DFT results

With r2SCAN meta-GGA, we obtain for MgGaAl (No. 216) a shortest Ga–Al distance of 2.68 Å and a shortest Mg–Ga distance of 2.68 Å.